DFT-r2SCAN predicts that an In atom (neighbours O at 2.06, 2.11, 2.11, 2.17 and 2.20 Å; H at 2.06 Å; nearest metal Zn at 3.17 Å; 2.06 Å from the defect) at interstitial H (charge 0; as H on metal; nearest metals Zn at 1.7 Å, In at 2.1 Å, Ga at 2.7 Å, Zn at 2.8 Å and Ga at 3.0 Å) in amorphous InGaZnO4 (cooled at 270 K/ps) (remark: a learned potential made the glass; the structure isn't a minimum in HSE06; this form is never the stable one in HSE06) has a l = 0 component of the spin population in the atom's PAW augmentation sphere of -0.008 electrons, an on-site p spin magnetisation within the PAW radius of -0.002 electrons and a n_d↑ − n_d↓ in the atom's PAW sphere of 0.019 electrons.